Calculated properties

[RPBE on rescaled r²SCAN geometries] tungsten in #229, freestanding 1.11 nm thick membrane with (100) surface orientation, made, 7 atomic layers, 300 K, current along [011] (remark: not checked against measurements; the relaxation wasn't fully converged; functionals differ widely on its moments): G_ball/W = 13.3 G₀/nm, area-specific ballistic conductance G_bal/A = 0.919 ×10¹⁵ S/m², ballistic conductance per unit area normalised by its bulk value = 1.12, σ/σ_bulk (same constant τ) = 0.533
[PBEsol on rescaled r²SCAN geometries] titanium disilicide in #70, freestanding 1.98 nm thick membrane with (111) surface orientation, made, with a the shortest axis and c the longest, 32 atomic layers, both faces Si-terminated and cut 0.28 Å above the next Si layer, 300 K, current along [1-10] (remark: not checked against measurements; partly reconstructed from the ideal cut): ballistic Landauer conductance per unit width at μ − E_F = -0.2 eV = 12.8 G₀/nm, ballistic Landauer conductance per unit width at μ − E_F = -0.1 eV = 12.4 G₀/nm, ballistic Landauer conductance per unit width at μ − E_F = +0.1 eV = 9.91 G₀/nm, ballistic Landauer conductance per unit width at μ − E_F = +0.2 eV = 8.69 G₀/nm